DFT results

r2SCAN meta-GGA predicts that the substitutional Ti-P pair (both on Mo sites) in molybdenum (Im-3m) (108 sites, pair separation 2.73 Å, site-to-site distance 2.73 Å, zero shared host neighbours) (remark: this method missed its lab check on indium's pairs in Cu and Ag) has a binding energy E$_{b}$ (positive values indicate an attractive interaction) of -0.108 eV.